Simulation summary

K₄CuAgP₂ (potassium copper silver phosphide) in C2/m; PBEsol; volume: 26.3 Å³ per atom
Sb6C5Se5 in Cm; LDA; density of states within about 0.4 eV of the Fermi level: 0.264 states/eV per atom
1T-SnSe2 in P-3m1, +0.75% uniaxial strain along [11-20]; PET-OMat-S+D3(BJ) (machine-learned potential) (remark: without LO-TO splitting); highest zone-center phonon frequency: 241 cm⁻¹
ScAl₃O₆ (scandium aluminum oxide) in R3; PBEsol; volume: 9.2 Å³ per atom
RuSTe in Cm, +2% biaxial strain in the (001) plane, other dimensions held; SevenNet-l3i5 (machine-learned potential); energy relative to the unstrained cell: 9.875 meV/atom; mean in-plane stress, positive in tension: 3.701 GPa
Pt-Zn-Sn compound Pt₄Zn₃Sn₃ in P2/m; PBE; formation energy: -0.42 eV per atom
N₈Si₅Zr in Pm, +1.5% biaxial strain in the (010) plane; PBE; energy relative to the unstrained cell: 7.139 meV/atom; mean in-plane stress, positive in tension: 6.595 GPa
Ba₂Cu₂LaO₇Tl in Pmm2, +1% uniaxial strain along [001]; r2SCAN; energy relative to the unstrained cell: 0.554 meV/atom; uniaxial stress, positive in tension: 1.262 GPa
Ru-Ni compound RuNi in R3̄m, +3% biaxial strain in the (0001) plane; SevenNet-0 (machine-learned potential); volume: 13.0 Å³ per atom
MgIn2S4 in Fd-3m; WC; lowest optical phonon at the zone centre (negative if imaginary): 46.70 cm⁻¹
GeSSe₃Sn in Pm, +2.4% biaxial strain in the (001) plane, other dimensions held; PBE+D3(BJ); mean distance to the nearest neighbour: 2.610 Å; shortest distance from Ge to its first shell of neighbours: 2.495 Å; longest distance from Ge to its first shell of neighbours: 2.656 Å
ordered InP₀.₅As₀.₅ in P4̄m2; SevenNet-l3i5 (machine-learned potential); lowest optical phonon at the zone centre (negative if imaginary): 61.88 cm⁻¹